First-principles data

formula, space group, method, refractive index at 589 nm (E ⊥ c), refractive index along the c axis at 589 nm
CsTlB2Cl8, #148, r2SCAN shifted to the HSE06 gap with spin–orbit coupling, 1.77, 1.76
SrZnSnF6, #149, r2SCAN shifted to the HSE06 gap, 1.67, 1.65